Simulation summary

formula & space group & case & method & remark & ΔE_sub [eV] \\
\hline
YPd6Ga4 & P-6m2 & Zn_Ga (9-fold site), 1/12 substitution & PBEsol & - & 0.71 \\
Al5AsSb4 & I-4 & Bi_Sb, 1/16 substitution & r2SCAN & - & 0.58 \\
KIrS2 & R3m & As substituting for S (site 1 of 2), 1 in 14 & MACE-MPA-0 (machine-learned potential) & - & 0.90 \\
TiVMoCo & P4mm & Al_Co, 1/8 substitution & r2SCAN+rVV10 & doubtful: it includes the strain energy of another functional's geometry & -1.84 \\
Pd3NiSe4 & P42/m & Bi substituting for Pd (site 1 of 2), 1 in 12 & HSE06 & doubtful: it includes the strain energy of another functional's geometry & 1.52 \\
2H-cuprous aluminate & P63/mmc & P_Al, 1/8 substitution & PBEsol & - & 6.67 \\
Sc2WRh9 & P4/mmm & Nb_W, 1/4 substitution & PBEsol & - & -0.87 \\
Ba2Sr3Ga5Sn & P-6m2 & As substituting for Sn, 1 in 4 & r2SCAN & doubtful & -0.71 \\
rock-salt chromium mononitride & Fm-3m & F_N, 1/16 substitution & PBEsol & not the ground state & -2.21 \\
MgHOF & Pnma & N substituting for O, 1 in 8 & r2SCAN & - & 5.31 \\
Y6CuSe3S2 & C2/m & C_S, 1/8 substitution & r2SCAN & - & 3.37 \\
AgSn2Sb & R-3m & Bi substituting for Sn, 1 in 14 & r2SCAN & - & 0.01 \\
CrTa2NbC4 & R3m & W_Nb, 1/4 substitution & MACE-MPA-0 (machine-learned potential) & - & 1.22 \\
WC-type niobium mononitride & - & Cr_Nb, 1/18 substitution & HSE06 & - & 3.16 \\
Sr2Ag3InBi4 & C222 & Pd_Ag (4-fold site), 1/9 substitution & PET-OMAD-S (machine-learned potential) & - & -0.43 \\
MnP-type tungsten phosphide & - & Cd_W, 1/16 substitution & r2SCAN+SOC & - & 2.37 \\
La2O3 & C2/m & F substituting for O (6-fold site), under -1% of biaxial strain in the (11-20) plane, 1 in 18 & vdW-DF-C09 & doubtful: it includes the strain energy of another functional's geometry & 0.75 \\
TiNi2Si3 & I4/mmm & Pd_Ni (5-fold site), 1/16 substitution & HSE06 & - & 0.77 \\
cubic magnesium peroxide & - & Br_Mg, 1/8 substitution & PET-OMat-S (machine-learned potential) & - & 9.07 \\
Ni2AgIn & P-3m1 & Ge substituting for In (6-fold site), 1 in 9 & PBEsol & - & -0.61 \\
VPt3 & Pm-3m & Hf substituting for V, 1 in 8 & PBEsol & - & -2.16 \\
β-molybdenum disilicide & - & Te_Si, 1/18 substitution & r2SCAN & - & 4.59 \\
CsBeBr3 & C2/m & Te substituting for Br (5-fold site), 1 in 24 & PBEsol & - & 3.01 \\
Y4CS3 & I4/mmm & N_S (site 1 of 2), 1/12 substitution & HSE06 & - & 1.72 \\